Simulation summary

r2SCAN+rVV10 gives the band of the O-H stretch of weakly hydrogen-bonded OH bonded to Si (the higher in wavenumber of 2 such; one mode per cell) at the reacting site before the step Hf-O-H* + TiCl4 → Hf-O-TiCl3* + HCl (earlier: HfCl4 binds at O-H and loses Cl as HCl, then H2O replaces the grafted group's Cl with OH, releasing HCl (three times)) on SiO₂(101) (α-cristobalite, 4.9 single silanols/nm²) (1.6 nm² surface cell) (remark: such values missed their lab check in r2SCAN+rVV10) a harmonic frequency ω of 3777 1/cm and a vibrational wavenumber in the harmonic approximation with hydrogen exchanged for deuterium of 2751 1/cm.

LAK ΔSCF on r2SCAN geometries predicts that an O atom (of a hydroxyl; neighbours Zn at 2.01 Å (which has 4 O), Zn at 2.14 Å (4 O), In at 2.49 Å (6 O); H at 0.976 Å; 0.98 Å from the defect) at interstitial H (charge +1; as a hydroxyl; nearest metals Zn at 2.4 Å, Zn at 2.4 Å, Zn at 2.6 Å, Zn at 2.6 Å and In at 2.7 Å) in indium zinc oxide (amorphous, 1 In per 5 Zn) (remark: a learned potential made the glass; without the cell's charged background, about 0.2 eV higher per unit of positive charge) has a ΔBE(O 1s) relative to the O mean in the defect-free film of 2.08 eV.

HSE06 predicts that an O vacancy near the interface of GeO2 on Ge(001) (5.1 Å into the amorphous GeO2 from interface 2, total charge 0, reaction: Ge-Ge + a free H atom → Ge• + H-Ge, or a bridge of H) (remark: one path at one site in one model; the start is hardly a minimum; not checked against measurements) has an initial-state energy referenced to the neutral site and a free hydrogen atom of 0.03 eV.

LAK on r2SCAN geometries gives a Zn atom (neighbours O at 1.91, 1.98, 1.99 and 2.32 Å; nearest metal Ga at 2.91 Å; 4.74 Å from the defect) at an O vacancy with one H 2.4 Å away (charge 0; as H on metal; the missing O was bonded to 2 In, 1 Ga and 1 Zn; the metals nearest to the vacant site are In at 2.0 Å, In at 2.0 Å, In at 2.6 Å, In at 3.3 Å and Ga at 3.5 Å) in amorphous In-Ga-Zn-O (In:Ga:Zn = 5:1:3) (remark: not checked against measurements; a learned potential made the glass; the structure isn't a minimum in HSE06; it may ionize in a larger cell; the isotropic part lacks core polarization; this form is never the stable one in HSE06) a ⁶⁷Zn isotropic hf coupling of 38.1 MHz, a zinc-67 principal hyperfine parameter A of smallest magnitude of 37.5 MHz, a principal ⁶⁷Zn HFCC (middle in magnitude) of 37.5 MHz and a principal ⁶⁷Zn hyperfine coupling constant of largest magnitude of 39.3 MHz.

HSE06 predicts that a V_O carrying 2 extra H atoms near the HfO₂/GaN(0001) heterointerface (0.8 Å into amorphous HfO₂ from interface 1 (Ga face, (0001), of GaN)) (remark: one site in one model) has a total spin moment in charge state +2 of 0.00 Bohr magnetons.

HSE06 gives Au on Ga's site in beta-Ga2O3 (C2/m) (on the Ga site with 6 O neighbours at a mean 2.00 Å, net spin 1 μB at charge +1 and 0 μB at charge 0) (remark: such values missed their lab check) an emission FWHM at 0 K for electron capture in charge state +1 of 0.58 eV.

r2SCAN with HSE06 band edges gives Pd_Al in ordered Ga₀.₈₇₅Al₀.₁₂₅As (F4̄3m) (atomically ordered alloy) (remark: spin-orbit coupling matters here, and is left out; less sure for a partly filled d or f shell; a charge may not be stable; a lower state may be missing) a double acceptor level (-/2-) above Ev of 1.20 eV and a double acceptor level (-/2-) below Ec of 0.28 eV.

r2SCAN predicts that Ta diffusion along the Σ5 (210)[001] symmetric tilt grain boundary in fcc Cu (remark: this method missed its lab check) has a sum of migration energy along [12̄0] and any defect formation energy of 1.75 eV.

HSE06 gives the Nb_Zr-F_O complex in monoclinic ZrO₂ (P2₁/c) (charge-state-specific ground-state geometry) (remark: not checked against measurements) a relaxation volume of the defect with charge 0 of 1.2 Å^3.

HSE06 on r2SCAN+rVV10 geometries gives antipolar orthorhombic (Pbca) ZrO2 with Ga on 6.25% of the cation sites and compensating vacancies on 1.56% of the O sites (clamped to the polar phase's (111) plane at +2% biaxial strain, in its own lowest orientation, one quasi-random Zr30Ga2O63 cell) (remark: not checked against measurements) a highest occupied level relative to that of the polar Pca2_1 film, aligned at the anions of -0.05 eV and a conduction-band offset relative to the polar Pca21 film (anion-aligned) of 0.13 eV.

r2SCAN gives a Zn atom (bonded to 4 O; 3.41 Å from the defect) at an O vacancy holding two H (charge 0; as two H on metals; the missing O was bonded to 1 In and 3 Zn; nearest metals In at 2.0 Å, Zn at 2.1 Å, Zn at 2.1 Å, Zn at 2.3 Å and In at 3.3 Å) in indium zinc oxide (amorphous, 1 In per 3 Zn) (remark: not checked against measurements; a learned potential made the glass; with the core hole its sign may differ) a ΔEB(Zn 1s, initial state) with respect to the pristine-film Zn average of 0.17 eV and an initial-state chemical shift of the Zn 1s XPS binding energy from the same atom's defect-free value of 0.03 eV.

RPBE//rev-vdW-DF2 gives Si₂H₆ at Si-terminated WSi₂(112) (tetragonal polymorph) precovered by 4.8 CH₃ per nm² (supercell area of 1.24 nm²) (remark: the same calculation in rev-vdW-DF2 missed its lab check on clean surfaces) a chemisorption or physisorption energy (negative if bound) of 0.18 eV and a change in adsorption energy relative to the clean surface (positive = weaker binding) of -0.03 eV.

r2SCAN+rVV10 predicts that a single Zr adatom at an A step (with a square microfacet) of Ag(111) (remark: this method missed its lab check on barriers; the adatom is metastable, as it's lower once it enters or rearranges the surface; functionals disagree on its spin) has a hopping activation energy on the upper side of the step, on the terrace of 0.029 eV, a migration barrier along the step bottom, by hopping of 0.257 eV, an energy barrier for an adatom at the upper step edge to hop down to the lower terrace of 0.746 eV, an excess energy of the hop-down transition state over the terrace-hop transition state of 0.849 eV, a step-descent barrier by exchange, from the upper step edge of 0.072 eV and an ES barrier for descent by exchange, E_saddle(step) − E_saddle(terrace) of 0.175 eV.

harmonic transition-state theory on RPBE//rev-vdW-DF2 predicts that the reaction Ni(dmap)2* → Ni(CH3N(CH3)CH2C(CH3)O)(dmap)* + H* on Al/Ni-terminated NiAl(110) precovered with 1.8 CH3CH(CH2)CH3 per nm² (1.64 nm² cell, dmap: 1-dimethylamino-2-propoxide) (remark: the barrier may be far too high, as the path may not begin at the reactant's lowest pose; may be too fast, as any rise to the separated fragments isn't counted) has a log10 kf(200 °C) in s⁻¹ of -4.4, a log10 kf(300 °C) in s⁻¹ of -1.3 and a log10 kf(400 °C) in s⁻¹ of 0.8.

HSE06 on r2SCAN geometries predicts that an O atom (neighbours In at 2.03 Å (which has 5 O), In at 2.05 Å (5 O), In at 2.08 Å (5 O); 3.04 Å from the defect) at interstitial H (charge -1; as H on metal; nearest metals Zn at 1.7 Å, Zn at 1.9 Å, In at 2.3 Å, Zn at 2.5 Å and Zn at 3.1 Å) in amorphous In-Ga-Zn oxide (In:Ga:Zn = 5:1:6) (remark: such values missed their lab check; a learned potential made the glass; usually not the lowest form at this charge; includes a lasting rearrangement of the glass) has a ¹⁷O quadrupole coupling constant (C_Q) of 4.91 MHz and a quadrupole asymmetry parameter η of 0.28.

r2SCAN+rVV10 predicts that TiO₂ (anatase, 16 f.u.) with Sb on 1 of the Ti sites and N on 1 of the O sites (most favorable arrangement found, cell and ions relaxed, space group Pm, axes referred to ideal anatase, a ≤ b) (remark: not checked against measurements) has a lattice parameter along the a axis of 3.781 Å, a b-axis length of 3.791 Å, a lattice parameter c of 9.595 Å and a unit-cell volume per formula unit (V/Z) of 34.39 Å^3.